1. Si–C bond cleavage by HF in the low-k organosilicate cluster model Si(OH)3-CH3 in aqueous solution, cluster-continuum, 1 added explicit waters, etchant at 1 M, addition–elimination via an adduct: PBE0-D3(BJ)/SMD//B3LYP-D4 (remark: this method missed its lab check; the change with temperature is unreliable) log10 of the pseudo-first-order Eyring rate constant per bond in s⁻¹ at 80 °C and 1 mol/L etchant -13.5
2. the aqueous cleavage of the Y-O bond of YF2(H2O)-OY(OH)2(H2O) (a cluster model of Y2O3) by F⁻, 3 further explicit waters, etchant at 1 mol/L, a path on which the metal first binds the new group: r2SCAN-D4/SMD//B3LYP-D4 (remark: this method missed its lab check; the change with temperature is unreliable; the metal has fewer neighbors than in many solids, so may react far more easily than its film; the metal may hold too few waters; ωB97M-V's barriers on metals are below measured ones; forms with a further bridge, which can be much lower, were left out) log10 of the pseudo-first-order Eyring rate constant per bond in s⁻¹ at 80 °C and 1 mol/L etchant 7.7
3. 1 ML H(fcc)/Ru(0001), C atom (bonded to 2 H and C, and to 2 Ru of the surface) of intact adsorbed C2H2, adsorbed at a surface density of 0.99 × 10¹⁴ per cm²: r2SCAN ΔSCF on r2SCAN+rVV10 geometries (remark: not checked against measurements; at best metastable, as a reacted form is lower; a bond of the surface opens) vacuum-referenced C 1s binding-energy shift ΔEb (adsorbate-free work function φ added) from C attached to H and C in gaseous C2H2 -2.42 eV, initial-state part of the C 1s shift (relative to C bonded to H and C in gaseous C2H2, after adding the adsorbate-free surface's work function) 1.60 eV, final-state (screening) part of the C 1s shift (relative to C bonded to H and C in gaseous C2H2, after adding the adsorbate-free surface's work function) -4.02 eV
4. α-cristobalite SiO2(101) with 4.9 single silanols per nm², Si atom (in C8H24GeO2SbSi2; bonded to 3 C and Sb; one of 2 alike) of the adsorbed product of the step O-Ge(OMe)3* + Sb(SiMe3)3 → O-Ge(OMe)2(Sb(SiMe3)2)* + SiMe3(OMe) (earlier: Ge(OMe)4 binds at O-H and loses OMe as MeOH), coverage 0.61 per nm²: r2SCAN ΔSCF on r2SCAN+rVV10 geometries (remark: its lab check passed, but had no case like this; the product may have lower forms; less sure, as electrons probably drifted into a level that the hole pulls down) binding energy Eb of the silicon 2p3/2 level with respect to the vacuum level of the surface without adsorbates (calibrated to one measured line) 105.86 eV, Si 2p3/2 binding energy shift relative to the substrate peak -2.79 eV, relaxation contribution to the Si 2p3/2 chemical shift with respect to the substrate peak -1.13 eV
5. Al(111) (clean surface), C atom (in C3H9Pt; bonded to 3 H and Pt; C-Pt 2.20 Å) of reacted Pt(MeCp)Me3 (split into C3H9Pt (on Al) and C6H7 (on Al)), adsorbed at a surface density of 0.91 × 10¹⁴ per cm²: RPBE ΔSCF on r2SCAN+rVV10 geometries (remark: its lab check passed, but had no case like this; other products may be lower) EB(C 1s) (EF = 0, calibrated to one experimental line) 283.87 eV
6. a 4-atom Cu cluster on bare monoclinic WO3(001), lowest flat-lying form: r2SCAN+rVV10 (remark: the flat form isn't level) min. d(Cu–Cu), intracluster 2.29 Å, minimum distance to surface O atoms 1.84 Å, sum of the Bader charges of the cluster atoms 1.59 e, Σm_Hirshfeld over the cluster atoms (spin only) 0.0 Bohr magnetons, cluster–substrate binding energy excluding the relaxation of the detached cluster (positive = bound) 6.27 eV
7. the reaction MoO2F2* → MoOF2* + O* on Mo(110) precovered with 14.3 Zn per nm², 1.12 nm² cell: harmonic transition-state theory on rev-vdW-DF2 (remark: this method missed its lab check on clean surfaces' barriers; the barrier may be too high, as the path starts above the reactants' lowest state; may be too fast, as any rise to the separated fragments isn't counted) log₁₀ of the forward rate constant kf (s⁻¹) at 200 °C -2.5, log₁₀ of the forward rate constant kf (s⁻¹) at 300 °C 0.3, log₁₀ of the forward rate constant kf (s⁻¹) at 400 °C 2.3, log10 of the reactive uptake coefficient per gas-surface collision at T = 300 °C -7.6
8. Ga3AlP4 (space group P-43m, no. 215), Ag_i, ordered alloy, chemical potentials referenced to the elemental phases: rev-vdW-DF2 with HSE06 band edges (remark: a lower state may be missing; not checked against measurements) energy of defect formation with the Fermi level at the gap centre 2.50 eV, stable charge state q at midgap EF 1 e
9. gas-phase protolysis TaH3Cp2 + PH3 → TaH3(PH2)Cp + CpH: ωB97M-V//ωB97X-D3(BJ) (remark: this method missed its lab check on activation energies) enthalpy of activation at 298 K (singlet pathway, from separated reactants) 240.3 kJ mol⁻¹
10. rutile-phase GeO2 (space group P42/mnm) with 4.17% of the Ge atoms replaced by Ce (1.5×10²¹ cm⁻³), neutral dopants repeated periodically, r2SCAN lattice constants of the undoped host, site symmetry mmm (D2h), SOC neglected: LAK on r2SCAN geometries (remark: not checked against measurements; another form is close in energy, and other methods may prefer it) v_doped/v_undoped (conduction band velocity, supercell folding corrected, at the filling level for one electron per dopant) 0.90, conduction-band spectral weight after unfolding, at the energy one electron per impurity atom would reach 81 %, fraction of conduction-band weight on cerium at the level one electron per dopant would fill to 4.2 %, CB weight on replaced host atom (undoped, at EF for n = N_dopant) 2.4 %
11. α-In2Se3-type monolayer of GaInS3 (S-Ga-S-In-S from the bottom), AbBaC polar variant, separately relaxed lattice constant, reference polar form with tetrahedral metal at the bottom: r2SCAN+rVV10 (remark: not checked against measurements) energy relative to the polar phase 3.15 meV per 5-atom cell
12. amorphous HfO2 with 6.7 OH groups/nm², C atom (in C6H19AlN3; bonded to 3 H and N; one of 6 alike) of reacted Al(NMe2)3 (turned into C6H19AlN3 (with H from the slab, on Hf and O)), adsorbed at a surface density of 0.84 × 10¹⁴ per cm²: PBEsol ΔSCF on r2SCAN+rVV10 geometries (remark: its lab check passed, but had no case like this; one small patch, and a learned potential made the glass; other products may be lower) binding energy Eb of the carbon 1s level with respect to the vacuum level of the surface without adsorbates (calibrated to one measured line) 290.82 eV
13. fully strained Al0.25Ga0.75N on (0001) GaN, Ga atom (bonded to 3 N at 1.86 to 1.87 Å; 2.4 Å from the defect's centre; 3.4 Å into the GaN from the interface at the Ga face (0001) of GaN) at an N vacancy (charge +3; 4.2 Å into the GaN from the interface at the Ga face (0001) of GaN) in a stack: r2SCAN ΔSCF on HSE06 geometries (remark: atoms' shifts narrowly missed their lab check; one small model of the interface; the alloy is an ordered stand-in; a final state kept from drawing electrons into an empty level) Ga 2p CLS vs. the mean BE in the defect-free GaN interior 1.84 eV
14. FeSi-type RuSi, Ar_i: DFT-r2SCAN (remark: this charge state isn't settled) net atomic charge of Ar from Bader analysis, defect charge state 0 -0.28 e
15. initially bare GaAs(110), after adsorbing 17.7 H per nm², removal of one surface atom as GaH3(g), 1.35 nm² cell: RPBE//r2SCAN+rVV10 (remark: not checked against measurements; a rebuilt layer, which a real surface needn't reach; an upper bound) ΔE_removal at the most favorable site found, with any ligands drawn from the surface 1.54 eV
16. C-type Y2O3, Sc_Y, at the Y site with 6 O neighbors (average distance 2.28 Å), spin moment 0 μB in the 0 charge state and 1 μB in the -1 charge state: r2SCAN + one-dimensional multiphonon theory with HSE06 coupling (remark: from an extrapolated curve; such values missed their lab check badly, and real capture can be far faster) electron trapping cross-section at 300 K, direct multiphonon mechanism, trap charge 0 before capture 2.2e-18 cm²
17. tBuNH2 adsorbed on Si(111), with one H on each top Si atom, not dissociated, surface concentration 0.87E14 cm-2: r2SCAN+rVV10 smallest interatomic distance between non-bonded adsorbate H and surface H atoms 2.22 Å
18. bixbyite In2O3 (space group Ia-3), Sn on In's site next to interstitial O, in its lowest form at each charge: DD-r2SCAN (remark: the pair may not be bound; the supercell may bias an open shell's anisotropy; not checked against measurements) lowest (most negative or least positive) strain derivative of the formation energy among defect orientations, (001) biaxial tension, charge state +2, Fermi level at the valence band maximum -131 meV/%, (dE_f/dε_∥)_max over orientations, (001) biaxial strain, tension positive, q = +2, EF = E_VBM -65 meV/%, strain derivative of the defect formation energy for uniaxial stress along [110] (tensile strain positive), charge state +2, EF at the VBM, minimum over defect orientations -104 meV/%, formation energy change per unit tensile strain under [110] uniaxial stress, highest value over orientations, q = +2, EF at the valence band maximum 14 meV/%
19. amorphous phase of In-Ga-Zn-O with 1:3:6 cation stoichiometry, O atom (neighbours Zn at 1.94 Å (which has 3 O), Ga at 1.94 Å (4 O), Ga at 1.97 Å (4 O), Zn at 2.37 Å (4 O); 2.0 Å from the defect) at an O vacancy (charge +2; the missing O was bonded to 2 Ga and 1 Zn; nearest metals Ga at 1.6 Å, Ga at 2.0 Å, Zn at 2.4 Å, Ga at 3.3 Å and Zn at 3.3 Å): r2SCAN ΔSCF (remark: not checked against measurements; a learned potential made the glass; includes a lasting rearrangement of the glass; without the cell's charged background, about 0.2 eV higher per unit of positive charge) ΔBE(O 1s) relative to the O mean in the defect-free film 1.04 eV
20. aqueous [Zr(C7H5O3)(OH)3(H2O)2], distorted octahedral, singlet, ligand bound by 1 carboxyl O, protonated at phenolic O; ligand, in any protonation state: salicylate: ωB97M-V/SMD//B3LYP-D4 with no outer waters net atomic charge of zirconium from intrinsic atomic orbitals 1.72 e, intrinsic atomic orbital charge on the salicylate ligand -0.62 e, average IAO charge per hydroxide ligand -0.45 e, average net charge per water ligand from IAO population analysis 0.13 e, maximum hydrogen IAO charge 0.433 e
21. the gas-phase ion-pair formation e⁻ + TaCl5(PH3) → TaCl5⁻ + PH3⁺ + e⁻: CCSD(T)//ωB97X-D3(BJ) (remark: not checked against measurements) thermodynamic threshold (T = 0 K) 7.86 eV
22. In-Zn-O in the amorphous phase (In:Zn at. ratio 2:1), O atom (bonded to 3 In and 1 Zn at 1.99 to 2.29 Å), defect-free, melt-quenched sample 8: DFT-r2SCAN (remark: such values missed their lab check; a learned potential made the glass) C_Q(¹⁷O) -1.95 MHz, η (EFG) 0.75
23. ZrC (space group Fm-3m, no. 225), (210) cleavage, cleavage across an interplanar gap of 1.05 Å, exposing Zr and C atoms on each side: DFT-r2SCAN unrelaxed E_sep (opening δ = 0.15 Å) 0.162 J m⁻², unrelaxed E_sep (opening δ = 0.3 Å) 0.550 J m⁻², unrelaxed E_sep (opening δ = 0.45 Å) 1.056 J m⁻², unrelaxed E_sep (opening δ = 0.6 Å) 1.607 J m⁻², unrelaxed E_sep (opening δ = 0.8 Å) 2.338 J m⁻², unrelaxed E_sep (opening δ = 1.05 Å) 3.168 J m⁻²
24. non-crystalline InGaZnO4, O atom (neighbours Ga at 1.83 Å (which has 4 O), In at 2.18 Å (6 O), In at 2.21 Å (6 O); 3.71 Å from the defect) at an O vacancy with one H 2.3 Å away (charge -1; as H on metal; the missing O was bonded to 1 In and 2 Ga; the metals nearest to the vacant site are Ga at 1.5 Å, Zn at 1.6 Å, Zn at 2.3 Å, Ga at 2.5 Å and Ga at 3.0 Å): LAK on r2SCAN geometries (remark: such values missed their lab check; a learned potential made the glass; metals trap two of the electrons, and in HSE06 such forms are almost never as stable as charge +1) C_Q(¹⁷O) 4.43 MHz, η (EFG) 0.38